Computed values

Compound & Symmetry & Case & Method & Remark & Ionization potential (IP) [eV] \\
\hline
Sn$_{2}$Ge$_{2}$Se$_{5}$S$_{3}$ & - & 2D sheet & PBEsol & doubtful & 6.01 \\
tetragonal InTe & I4/mcm & (101) surface, 11.0 Å film & PBE & - & 4.65 \\
BaFe$_{2}$P$_{2}$O$_{8}$ (100) & P-1, #2 & d$_{slab}$ = 8.1 Å & PBE & - & 4.59 \\
SrAl2Si2 & P-3m1 & (11-20) surface, 10.4 Å film & PBEsol & - & 3.60 \\